Crystal; Symmetry; Case; Method; Remark; Calculated lowest direct bandgap [eV]
HfSnSe4; -; sheet; HSE06; doubtful: the gap is so narrow that the bands may be crossed or inverted; 1.030
PbMg4Se5; Imm2; on the lattice of PbCd4Se5; HSE06@PBE; -; 2.450